DFT results

When the reaction GaCl3 → GaCl2* + Cl* on amorphous HfO2 with 6.7 OH per nm² (1.19 nm² cell) is calculated with ωB97M-V//r2SCAN+rVV10 (remark: not checked against measurements; one patch of a glass that a learned potential made; other bonds change too), the reaction energy (from the separated reactants to the adsorbed products) is -2.07 eV.